Simulation summary

dissociation step *CH$_2$CH → *CH$_2$ + *CH on the (100) facet of HfN terminated by both Hf and N by optB88-vdW//rev-vdW-DF2 (remark: not checked against measurements) => Δ$_r$E for separately adsorbed species 1.18 eV
AlN, beryllium–germanium defect pair ($\mathrm{Be_{Al}}$–$\mathrm{Ge_{Al}}$), charge -1, spin 1/2, about Cs symmetry, nucleus: N with 1 Be at 1.79 Å, 2 Al at 1.89 Å and 1 Ge at 1.95 Å, 1.95 Å from the atom with the most spin by HSE (remark: this charge is never the stable one) => p-orbital spin population in the atom's PAW sphere 0.086 electrons